{"formula": "potassium aluminum telluride KAlTe2", "sg": "I4/mcm, tetragonal", "case": "(110)-oriented surface", "xc": "the study of adsorption in HSE06+D4 (starting from r²SCAN's structures)", "remark": "at this coverage", "H* adsorption energy ΔE_ads (hybrid DFT, HSE06+D4) [eV]": 1.46}
{"formula": "(110) Sr3CoON2 surface", "sg": "P4/mmm, tetragonal", "xc": "the study of adsorption in HSE06+D4 (starting from r²SCAN's structures)", "H* adsorption energy ΔE_ads (hybrid DFT, HSE06+D4) [eV]": -1.52}
{"formula": "(110) intermetallic TaNb2Au surface", "sg": "Ama2, orthorhombic", "xc": "the study of adsorption in HSE06+D4 (starting from r²SCAN's structures)", "H* adsorption energy ΔE_ads (hybrid DFT, HSE06+D4) [eV]": -1.30, "ΔE_ads(CH3) at the HSE06-D4 level [eV]": -0.53, "HSE06+D4 adsorption energy difference ΔE_H* − ΔE_CH3* [eV]": -0.77}
{"formula": "titanium tin antimonide TiSnSb", "sg": "Fddd, orthorhombic", "case": "(011)-oriented surface", "xc": "the study of adsorption in HSE06+D4 (starting from r²SCAN's structures)", "H* adsorption energy ΔE_ads (hybrid DFT, HSE06+D4) [eV]": -0.10}
{"formula": "cobalt aluminum silicide Co2AlSi2", "sg": "P-3m1, trigonal", "case": "(0001)-oriented surface", "xc": "the study of adsorption in HSE06+D4 (starting from r²SCAN's structures)", "H* adsorption energy ΔE_ads (hybrid DFT, HSE06+D4) [eV]": -0.48, "ΔE_ads(CO) at the HSE06-D4 level [eV]": -1.40, "HSE06+D4 adsorption energy difference ΔE_H* − ΔE_CO* [eV]": 0.91}
{"formula": "(110) intermetallic TiTa3 surface", "sg": "Fm-3m, cubic", "xc": "the study of adsorption in HSE06+D4 (starting from r²SCAN's structures)", "H* adsorption energy ΔE_ads (hybrid DFT, HSE06+D4) [eV]": -1.24}
{"formula": "(101) intermetallic PdSn surface", "sg": "Pnma, orthorhombic", "xc": "the study of adsorption in HSE06+D4 (starting from r²SCAN's structures)", "H* adsorption energy ΔE_ads (hybrid DFT, HSE06+D4) [eV]": -0.15, "ΔE_ads(CO) at the HSE06-D4 level [eV]": -0.88, "HSE06+D4 adsorption energy difference ΔE_H* − ΔE_CO* [eV]": 0.74}
{"formula": "SrZnAsF", "sg": "P4/nmm", "case": "(102) surface", "xc": "the study of adsorption in HSE06+D4 (starting from r²SCAN's structures)", "remark": "at this coverage", "H* adsorption energy ΔE_ads (hybrid DFT, HSE06+D4) [eV]": 0.99}
{"formula": "calcium tantalum oxide CaTa2O4", "sg": "Pbcm, orthorhombic", "case": "(010)-oriented surface", "xc": "the study of adsorption in HSE06+D4 (starting from r²SCAN's structures)", "remark": "at this coverage", "H* adsorption energy ΔE_ads (hybrid DFT, HSE06+D4) [eV]": 0.41}
{"formula": "hafnium titanium nitride Hf2TiN3", "sg": "I4/mmm, tetragonal", "case": "(001)-oriented surface", "xc": "the study of adsorption in HSE06+D4 (starting from r²SCAN's structures)", "H* adsorption energy ΔE_ads (hybrid DFT, HSE06+D4) [eV]": -0.29}
{"formula": "CsAgSn3", "sg": "I4mm", "case": "(001) surface", "xc": "the study of adsorption in HSE06+D4 (starting from r²SCAN+rVV10's structures)", "H* adsorption energy ΔE_ads (hybrid DFT, HSE06+D4) [eV]": 0.07}
{"formula": "chromium boride Cr5B3", "sg": "I4/mcm, tetragonal", "case": "(213)-oriented surface", "xc": "the study of adsorption in HSE06+D4 (starting from r²SCAN's structures)", "H* adsorption energy ΔE_ads (hybrid DFT, HSE06+D4) [eV]": -1.22}
{"formula": "(100) LaSbS3 surface", "sg": "P21/c, monoclinic", "xc": "the study of adsorption in HSE06+D4 (starting from r²SCAN+rVV10's structures)", "H* adsorption energy ΔE_ads (hybrid DFT, HSE06+D4) [eV]": 0.64}
{"formula": "(0001) In6TeO12 surface", "sg": "R-3, rhombohedral", "xc": "the study of adsorption in HSE06+D4 (starting from r²SCAN's structures)", "remark": "at this coverage", "H* adsorption energy ΔE_ads (hybrid DFT, HSE06+D4) [eV]": -0.256}
{"formula": "Nb3Ge2", "sg": "P63/mcm", "case": "(0001) surface", "xc": "the study of adsorption in HSE06+D4 (starting from r²SCAN's structures)", "H* adsorption energy ΔE_ads (hybrid DFT, HSE06+D4) [eV]": -1.21, "N* adsorption energy ΔE_ads (hybrid DFT, HSE06+D4) [eV]": -2.26, "difference in adsorption energies ΔE_ads(H) − ΔE_ads(N) from D4-corrected HSE06 [eV]": 1.05}
{"formula": "Pd6Cu7", "sg": "P63/mmc", "case": "(0001) surface", "xc": "the study of adsorption in HSE06+D4 (starting from r²SCAN's structures)", "remark": "on one of two sides that nearly tie", "H* adsorption energy ΔE_ads (hybrid DFT, HSE06+D4) [eV]": -0.49, "HSE06+D4 adsorption energy difference ΔE_H* − ΔE_CO* [eV]": 1.20}
{"formula": "NiAs-type RhBi", "sg": "P63/mmc", "case": "(10-11) surface", "xc": "the study of adsorption in HSE06+D4 (starting from r²SCAN's structures)", "H* adsorption energy ΔE_ads (hybrid DFT, HSE06+D4) [eV]": -0.28, "ΔE_ads(CO) at the HSE06-D4 level [eV]": -1.84, "HSE06+D4 adsorption energy difference ΔE_H* − ΔE_CO* [eV]": 1.56}
{"formula": "zinc molybdenum rhenium sulfide ZnMo2Re2S8", "sg": "Imm2, orthorhombic", "case": "(110)-oriented surface", "xc": "the study of adsorption in HSE06+D4 (starting from r²SCAN+rVV10's structures)", "H* adsorption energy ΔE_ads (hybrid DFT, HSE06+D4) [eV]": 0.12}
{"formula": "bismuth copper telluride BiCuTe", "sg": "C2/m, monoclinic", "case": "(100)-oriented surface", "xc": "the study of adsorption in HSE06+D4 (starting from r²SCAN+rVV10's structures)", "H* adsorption energy ΔE_ads (hybrid DFT, HSE06+D4) [eV]": 0.71, "Cl* adsorption energy ΔE_ads (hybrid DFT, HSE06+D4) [eV]": -0.42, "difference in adsorption energies ΔE_ads(H) − ΔE_ads(Cl) from D4-corrected HSE06 [eV]": 1.13}
{"formula": "(10-10) Al3BC3 surface", "sg": "P63/mmc, hexagonal", "xc": "the study of adsorption in HSE06+D4 (starting from r²SCAN's structures)", "H* adsorption energy ΔE_ads (hybrid DFT, HSE06+D4) [eV]": -0.06}
{"formula": "(11-23) Ti3ON surface", "sg": "R3c, rhombohedral", "xc": "the study of adsorption in HSE06+D4 (starting from r²SCAN's structures)", "remark": "on one of two sides that nearly tie", "H* adsorption energy ΔE_ads (hybrid DFT, HSE06+D4) [eV]": -1.21}
{"formula": "(110) clinopyroxene CaZnGe2O6 surface", "sg": "C2/c, monoclinic", "case": "slab: large", "xc": "the study of adsorption in HSE06+D4 (starting from r²SCAN's structures)", "H* adsorption energy ΔE_ads (hybrid DFT, HSE06+D4) [eV]": 0.664}
{"formula": "(100) yttrium monoaluminate surface", "sg": "Pnma, orthorhombic", "xc": "the study of adsorption in HSE06+D4 (starting from r²SCAN's structures)", "H* adsorption energy ΔE_ads (hybrid DFT, HSE06+D4) [eV]": 0.92}
{"formula": "(110) zinc-blende ZnS surface", "case": "slab: large", "xc": "the study of adsorption in HSE06+D4 (starting from r²SCAN's structures)", "H* adsorption energy ΔE_ads (hybrid DFT, HSE06+D4) [eV]": 1.81}